Simulation summary

crystal; space group; case; functional; remark; result
emplectite BiCuS2 (001) covered by trigonal CaMg2As2 (0001); -; -; r2SCAN+rVV10; -; "work of separation 0.729 J/m²; shortest distance across 2.34 Å; interface dipole -1.02 eV"
In (101)/Ta-terminated TaN (0001) (ε-TaN structure); -; -; r2SCAN+rVV10; -; "work of separation 3.52 J/m²; work of adhesion (at most twice the metal's surface energy) 1.03 J/m²; contact angle 0 degrees; spacing 2.08 Å"
In0.6875Ga0.3125As/CdS0.375Se0.625 interface (substrate: InP(110)); -; -; HSE06 + SOC; this method failed a lab check: barrier for electrons; electron barrier from the first layer into the second 0.0877 eV
rhombohedral NaNO3 (10-14) grown on cubic SrO (100); -; -; r2SCAN+rVV10 with HSE06 band edges; -; "valence offset (film less substrate) -3.27 eV; conduction offset (film less substrate) -2.92 eV"
rhombohedral InSe (0001) grown on orthorhombic MgB7 (001); -; -; r2SCAN+rVV10 with HSE06 band edges; -; "valence offset (film less substrate) -0.0190 eV; conduction offset (film less substrate) -1.05 eV"
I4/mmm Ca2ZnN2(001) on P63/mmc MoTe2(0001); -; -; r2SCAN+rVV10; -; "work of separation 0.513 J/m²; shortest distance across 3.30 Å; interface dipole -1.96 eV"
Al0.5625Ga0.4375As0.9375P0.0625/AlAs0.875P0.125 interface (substrate: GaAs(001)); -; -; HSE06 + SOC; -; "electron barrier from the first layer into the second -0.264 eV; hole barrier from the first layer into the second 0.281 eV; calculated first layer's gap 1.96 eV; calculated second layer's gap 1.97 eV"
C2/m TaSb2(10-1) on Fm-3m Rb2O(100); -; -; r2SCAN+rVV10 with HSE06 band edges; this method failed a lab check: a barrier's change between two metals on one substrate; "electron barrier 2.15 eV; hole barrier 0.601 eV"
P-3m1 SrMg2As2(0001) on I-42d CuPN2(100); -; -; r2SCAN+rVV10; -; "work of separation 2.44 J/m²; shortest distance across 2.04 Å; interface dipole -1.74 eV"
cubic Si (100) covered by rhombohedral RbTmS2 (10-11); -; -; r2SCAN+rVV10; -; "work of separation 0.944 J/m²; shortest distance across 2.21 Å; interface dipole -2.41 eV"
ScTaN2; P63/mmc; partner: Cu(111), face: (0 0 1); r2SCAN; -; work of adhesion to Cu(111) by r2SCAN 1.89 J/m²
tetragonal BaAl2Te4 (100) covered by fcc Cu (111); -; -; r2SCAN+rVV10; -; "shortest distance across 2.54 Å; interface dipole 0.807 eV"
rhombohedral Bi2Te3 (0001) grown on hexagonal ZnS (0001)A [4H polytype]; -; -; r2SCAN+rVV10 with HSE06 band edges; -; "valence offset (film less substrate) 1.41 eV; conduction offset (film less substrate) -1.77 eV"
PdIn on ZnTe(110); -; -; r2SCAN with HSE06 band edges; "this method failed a lab check: a barrier's change between two contacts on one III–V crystal; this method failed a lab check: a barrier's change between two nitrides or other such compounds on Si or Ge"; "electron barrier 1.47 eV; hole barrier 0.493 eV"
rhombohedral Bi4Se3 (0001) on a monoclinic Cu2SiS3 (010) substrate; -; -; r2SCAN+rVV10 with HSE06 band edges; this method failed a lab check: a barrier's change between two metals on one substrate; "electron barrier 1.66 eV; hole barrier 0.849 eV"
rhombohedral AgScO2 (01-12) covered by cubic TiN (100); -; -; r2SCAN+rVV10; this method failed a lab check: work of separation; work of separation 1.09 J/m²